Within DFT (LDA), CaVIrGe2 in I-4m2 is found to have a N(E) within ~0.2 eV of E_F of 0.818 states/eV per atom, a spin polarization near the Fermi level of 52.13 %, a max. atomic spin moment m_s of 0.501 Bohr magnetons, an E_MCA (positive: easy axis, negative: easy plane) of 0.053 meV per atom, an E_MCA/V (easy axis positive) of 0.496 MJ/m³ and an atomic orbital magnetic moment (most magnetic element) of 0.031 Bohr magnetons.

Within hybrid DFT (HSE06), Rh3CaGe2 in #191 (remark: without LO-TO splitting) is found to have an ω_max(Γ) of 285 1/cm.

Within HISS, VNb in Pmm2 (remark: doubtful: it relaxed to a cell whose proportions differ from the given one's by over 8%) is found to have a computed band-gap energy of 0.0 eV.

Within DFT (PBEsol), Zn2CaCs2S4 in #12 (lattice fixed to that of Cs2CaCd2S4) is found to have a bulk modulus of 19 GPa.

GaTl2Cs3O6 in #12 (-0.75% biaxial strain parallel to (010)) was studied in DFT (r2SCAN) (remark: doubtful), where its directionally averaged hole effective mass (harmonic mean) equals 1.577 m0.

Within DFT (PBEsol), AlNi2Cr in #221 (remark: not the ground state) is found to have an atomic volume of 12 Å³ per atom.

Within PET-OMat-S (machine-learned potential), PbHf in #63 is found to have an atomic volume of 24 Å³ per atom.

Within DFT (r2SCAN), Nb3ZrSe8 in #166 is found to have a computed band-gap energy of 0.0 eV.